Computed values

formula	system	functional	remark	segregation energy relative to the most stable site in bulk CuAl₂ (negative if bound) [eV]
interstitial oxygen in the asymmetric (5̄ 3̄ 4)/(3̄ 2 1) boundary with 31° misorientation in θ-phase CuAl₂	site no. 46 of 88 in order of increasing energy from a machine-learning potential, 0.91 solutes per nm²	r²SCAN	not checked against measurements	1.04